First-principles data

Compound & Case & Method & Remark & Result \\
\hline
Co at the Mo(110)/TaN(0001) coincidence interface with N-terminated WC-type TaN & solute at the most open of the Mo sites, 1.05 nm² of interface per solute, matching 15:14 surface unit cells, rotated 0.4°, TaN at 1.4% and -0.7% strain & DFT-r2SCAN & not checked against measurements; an idealized interface, with no sites tried inside the TaN & segregation energy ΔE_seg from a bulk Mo substitutional site (negative if bound) -0.08 eV \\
iridium at the Σ9 (114)[11̄0] symmetric tilt grain boundary in bcc molybdenum & one solute per 0.84 nm² of boundary area & DFT-PBEsol & the same calculation in r2SCAN missed its lab check & segregation energy at the most stable site, relative to a substitutional site in bulk Mo (negative = favorable segregation) -1.40 eV \\
Zn at the coincidence interface of Mo(110) with Ti-terminated TiN(111) & one solute atom per 0.98 nm², matched at 14:13 surface cells, rotated by 0.8°, TiN strained by 0.2% and -2.7% & RPBE & not checked against measurements; an idealized interface, with no sites tried inside the TiN & segregation energy at the most stable site, relative to a substitutional site in bulk Mo (negative = favorable segregation) -0.30 eV \\
gallium at the coincidence-lattice interface between Mo(110) and bcc Ta(110) & replacing one Mo atom 1.3 Å from the interface, one solute per 0.63 nm², 9:8 commensurate surface cells, twist angle 19.5°, in-plane strains of 1.1% and 1.1% in Ta & DFT-r2SCAN & not checked against measurements; an idealized interface, with no sites tried inside the Ta; an atom of the conductor has entered the other material & segregation energy ΔE_seg from a bulk Mo substitutional site (negative if bound) 0.06 eV \\
In at the Mo(110)/Si-terminated 3C-SiC(111) coincidence interface & solute replacing Mo, d = 3.1 Å from the interface plane, solute density 1/0.84 nm⁻², coincidence cell 6:5, twist 19.5°, ε(SiC) = 2.3%, 0.2% & DFT-r2SCAN & not checked against measurements; an idealized interface, with no sites tried inside the SiC & segregation energy ΔE_seg from a bulk Mo substitutional site (negative if bound) -0.13 eV \\
germanium at the coincidence-lattice interface of molybdenum (110) with the oxygen-terminated (0001) face of α-quartz SiO₂ & 1 solute per 1.19 nm², 17:6 surface unit cell match, twist angle 4.7°, SiO₂ strain -0.9% and -4.3% & RPBE & not checked against measurements; an idealized interface, with no sites tried inside the SiO2; the partner has distorted & segregation energy at the most stable site, relative to a substitutional site in bulk Mo (negative = favorable segregation) -0.67 eV \\